Compound, Symmetry, System, Functional, Remark, Result
ordered Ba2.5Ca0.5Mg2, P4/mmm, "(101) surface, 16.7 Å thick", PBEsol, -, vacuum work function 2.73 eV
HfTiSnS6, Cm, "sheet, 1 layer", r²SCAN, doubtful: it includes the strain energy of another functional's geometry, E_f -1.22 eV per atom